DFT results

r2SCAN+rVV10 predicts that BiSb2 (space group P-3m1) has a real part ε_1 of the complex permittivity for 633 nm light of -8.2 and an imaginary dielectric function ε_2(633 nm) of 45.
DFT (r2SCAN) predicts that Au5Zn5Al2 (space group R-3m) has a real part ε_1 of the complex permittivity for 633 nm light of -21 and an imaginary dielectric function ε_2(633 nm) of 26.
DFT (r2SCAN) predicts that AuNSr₂ (space group Cmcm, #63) has a real part ε_1 of the complex permittivity for 633 nm light of 5.4 and an imaginary dielectric function ε_2(633 nm) of 16.
DFT (r2SCAN) predicts that Rh₇Si₄Zr₃ (space group C2/m, #12) has a real part ε_1 of the complex permittivity for 633 nm light of 3.9 and an imaginary dielectric function ε_2(633 nm) of 25.
DFT (r2SCAN) predicts that C36 MgNi₂ has a real part ε_1 of the complex permittivity for 633 nm light of -11 and an imaginary dielectric function ε_2(633 nm) of 18.
DFT (r2SCAN) gives CN₃O₂Zr₆ (space group C2/m, #12) a real part ε_1 of the complex permittivity for 633 nm light of -16 and an imaginary dielectric function ε_2(633 nm) of 9.7.
DFT (r2SCAN) gives As₂PdZr₆ (space group P6̄2m, #189) a real part ε_1 of the complex permittivity for 633 nm light of 1.2 and an imaginary dielectric function ε_2(633 nm) of 21.
DFT (r2SCAN) predicts that BaGa₄Pd₂Pt (space group R3̄m, #166) has a real part ε_1 of the complex permittivity for 633 nm light of -7.0 and an imaginary dielectric function ε_2(633 nm) of 15.
DFT (r2SCAN) predicts that GaIrRuSc (space group F4̄3m, #216) has a real part ε_1 of the complex permittivity for 633 nm light of 9.0 and an imaginary dielectric function ε_2(633 nm) of 19.
DFT (r2SCAN) gives CaGe₂Ni (space group Immm, #71) a real part ε_1 of the complex permittivity for 633 nm light of -1.9 and an imaginary dielectric function ε_2(633 nm) of 16.
DFT (r2SCAN) gives Sr2Zn2Ga3 (space group C2/m) a real part ε_1 of the complex permittivity for 633 nm light of -2.8 and an imaginary dielectric function ε_2(633 nm) of 16.
DFT (r2SCAN) gives B₂CaRu₃ (space group P6/mmm, #191) a real part ε_1 of the complex permittivity for 633 nm light of -3.2 and an imaginary dielectric function ε_2(633 nm) of 9.2.
r2SCAN+rVV10 predicts that HfSb₄Sc₃ (space group Cmmm, #65) has a real part ε_1 of the complex permittivity for 633 nm light of 10 and an imaginary dielectric function ε_2(633 nm) of 14.
DFT (r2SCAN) predicts that YIr3B (space group Pm-3m) has a real part ε_1 of the complex permittivity for 633 nm light of 11 and an imaginary dielectric function ε_2(633 nm) of 14.
DFT (r2SCAN) predicts that IrNb₄Rh₃ (space group Pmmm, #47) has a real part ε_1 of the complex permittivity for 633 nm light of 5.6 and an imaginary dielectric function ε_2(633 nm) of 33.
DFT (r2SCAN) gives Ag₃Bi₄S₈ (space group C2/m, #12) a real part ε_1 of the complex permittivity for 633 nm light of 12 and an imaginary dielectric function ε_2(633 nm) of 13.